FeCoNi3 (#63), (001) face, 6.9 Å film by r2SCAN meta-GGA => surface energy 2.56 J/m2
HfCoAl (#189), (10-10) face, 11.8 Å film by r2SCAN meta-GGA => surface energy 2.41 J/m2
Mg2PbS3 (P-3m1), (11-20) surface, 7.6 Å film by WC (remark: doubtful: it includes the strain energy of another functional's geometry) => surface energy 0.79 J/m2
Zr4MoIn3 (P4/mmm), Ta substituting for Zr (13-fold site), 1 in 16 by HSE06 hybrid DFT => density of states within about 0.4 eV of the Fermi level 0.493 states/eV per atom
fergusonite yttrium orthotantalate (#15), (110) face, 9.5 Å film by PET-OMat-S (machine-learned potential) => surface energy 1.02 J/m2
ScGaAlN3 (P3m1), Pb substituting for Sc, 1 in 4 by r2SCAN meta-GGA => lattice constant a 3.049 Å, lattice constant c 7.513 Å, mean distance from the doped site to its 6 nearest neighbours 2.334 Å, change in volume per atom 3.812 %
Mg2Sn2P3As (C2), In substituting for Mg, 1 in 12 by r2SCAN meta-GGA (remark: doubtful) => substitution energy 1.54 eV
CaYNi2As2 (#164) by PET-OMat-S (machine-learned potential) => shear modulus (Hill average) 41.52 GPa, Young's modulus (Hill average) 107.2 GPa, elastic constant C11 171.8 GPa, elastic constant C12 91.24 GPa, elastic constant C13 41.64 GPa, elastic constant C33 113.2 GPa